Calculations on LaSc2NC2 in P-3m1, trigonal (same cell size and shape as LaSc2NO2) with HSE06 (remark: without LO-TO splitting) yield a highest zone-center phonon frequency of 598 cm⁻¹.